Computed values

Calculations on Ta impurity at the bcc W Σ5 (210)[001] symmetric tilt GB (solute coverage of 1.11 nm⁻²) with RPBE (remark: the same calculation in r2SCAN missed its lab check) yield a segregation energy at the most stable site, relative to the most stable site in bulk W (negative = bound) of -0.30 eV.